GGA-PBE run on C54-titanium disilicide, +2.25% strain along the [010] axis, no transverse cell relaxation finished: density of states within about 0.2 eV of the Fermi level = 0.368 states/eV per atom